At the r2SCAN level, YCo2Zn3 in Imma shows an electrons per atom (filled shells, Y 4d) of 2.5, a band centre from the Fermi level (filled shells, Y 4d) of -2.31 eV, an electrons per atom (filled shells, Co 3d) of 8.0, a band centre from the Fermi level (filled shells, Co 3d) of -1.98 eV, an electrons per atom (filled shells, Zn 3d) of 10 and a band centre from the Fermi level (filled shells, Zn 3d) of -7.40 eV.